Calculations on V_O near the a-Al<sub>2</sub>O<sub>3</sub>/bixbyite-In<sub>2</sub>O<sub>3</sub>(001) interface (7.3 Å into the bixbyite In2O3 from interface 1, at a site bonded to 4 In) with DFT-HSE06 (remark: one site in one model; one charge is only metastable; not converged with the cell's size; this method missed its lab check) yield an E<sub>V</sub>-referenced ε(+2/+1) of bixbyite In<sub>2</sub>O<sub>3</sub> of 2.66 eV, a transition level below conduction band of bixbyite In2O3 (+2/+1) of -0.06 eV, an E<sub>t</sub> − E<sub>v</sub> (+2/+1), a-Al<sub>2</sub>O<sub>3</sub> of 2.75 eV and a (+2/+1) charge transition level below the CBM of amorphous Al<sub>2</sub>O<sub>3</sub> of 2.68 eV.